compound, space group, system, method, result
ZnGa₄P₄S, R3m, biaxially strained by +1% in the (112̄0) plane, PBEsol, volume 20.3 A^3/atom
HfV₃Si₂C₂, P3m1, -, PET-OMat-S (machine-learned potential), frequency of the lowest Γ-point optical mode (negative values denote imaginary frequencies) 100.1 cm^-1